Within HSE06 ΔSCF on r²SCAN+rVV10 geometries, a surface O atom (bonded to 3 La, and to Si of the adsorbate; 0.5 Å above the adsorbate-free surface's top heavy atom) beside reacted SiH2Cl2 (split into ClH2Si (on La and O) and Cl (on La)) on adsorbate-free hexagonal La2O3(0001) (adsorbate coverage of 0.83 per nm²) (remark: its lab check passed, but had no case like this; the substrate's O line converged slowly; other products may be lower; a little less sure, as it converged slowly) is found to have a binding energy offset of the oxygen 1s photoemission peak from the substrate's own peak of 2.43 eV.